Formula; Symmetry; System; Method; Remark; Result; experimental value
ZnSiN2; I-42d; +2% biaxial strain in the (110) plane; r²SCAN; -; "lowest optical phonon at the zone centre (negative if imaginary) 175.5 cm⁻¹; mean electronic relative permittivity 4.914; long-wavelength refractive index (mean over directions) 2.217"; ZnSiN2 (Pna21): refractive index = 2.18 (film, at 676.4 nm, in the basal plane, TM guided mode, assumed to be n_y)
AgKRb4Te2H2; I4/mmm, no. 139; -; DFT-LDA; doubtful: the cell and its end members may not have kept one structure; energy of mixing from Rb2KTeH and Rb2AgTeH in the P4/mmm structure -32.30 meV/atom; -
Ag2MgGeS4; I-4, no. 82; -; GGA-PBEsol; doubtful; "mean electronic relative permittivity 6.988; long-wavelength refractive index (mean over directions) 2.643"; -
Ba4N2HBr; R-3m, no. 166; biaxially strained by -0.75% in the (0001) plane; GGA-PBEsol; doubtful; "mean electronic relative permittivity 6.297; long-wavelength refractive index (mean over directions) 2.509"; -
W2TaTi2N5; P3m1, no. 156; -; OFR2; -; volume 10.1 Å³ per atom; -
Sn4SSe3; R-3m, no. 166; -; GGA-PBEsol; -; energy of formation -0.45 eV per atom; -
Ga7P2As5; R3m, no. 160; -; HSE; -; calculated smallest direct gap 1.684 eV; -
Zr2CaTeO8; Cmmm, no. 65; biaxially strained by +1.5% in the (001) plane; HSE; -; "longest distance from Te to its first shell of neighbours 1.978 Å; strain normal to the (001) plane -0.911 %"; -
Hg5CdS4Te2; P3m1, no. 156; [11-20] axis strained uniaxially by +2%; HISS; -; calculated band gap 0.00 eV; -
CuAuIrTi; Pmmm, no. 47; -; PET-OMAD-S (machine-learned potential); -; energy of formation -0.38 eV per atom; -
Al2GaScN4; Pmm2, no. 25; biaxially strained by +2% in the (001) plane; PET-OMAD-S (machine-learned potential); -; volume 11.7 Å³ per atom; -
PbSrF6; R-3, no. 148; [1-100], [11-20] shear strain component = +6.75%; HSE; -; calculated band gap 6.04 eV; -
BiAg2AsO6; C2, no. 5; -; r²SCAN; -; volume 13.7 Å³ per atom; -
Pt2Sn2S2Te5Se; Cm, no. 8; -; r²SCAN; doubtful: it relaxed to a cell whose proportions differ from the given one's by over 8%; lowest optical phonon at the zone centre (negative if imaginary) 55.50 cm⁻¹; -
half-Heusler SnRhTa; -; biaxially strained by +1.5% in the (001) plane; GGA-PBEsol; -; volume 19.4 Å³ per atom; -
SnTe; R3m, no. 160; -; GGA-PBEsol; "doubtful: the cell may not be fully relaxed; without LO-TO splitting"; top optical phonon 39 cm⁻¹; SnTe (rock salt, Fm-3m): zone-centre TO phonon = 3.2 meV (4 K)